Simulation summary

α-cristobalite SiO2(101) with 4.9 Q3 silanols per nm², etch step (*NH)3SiF + HF(g) + NH3(g) → (*NH)2SiF2 + *NH2 + NH3(g) (HF breaking the Si-N back bond, with NH3 as the proton's relay; NH in place of three of the site's O neighbours), surface area of 1.63 nm² per cell / r2SCAN+rVV10 (remark: this method missed its lab check on barriers; a higher saddle may lie on the way; the saddle covers only a later part of the step; the saddle covers only part of the step) / reaction barrier with respect to the adsorbed reactant 0.93 eV / relative energy of the transition state, with the separated reactants as zero -0.68 eV / barrier for the reverse step, starting from the adsorbed products 0.54 eV / overall energy barrier, desorption included (largest energy rise from any state to any later state) 1.00 eV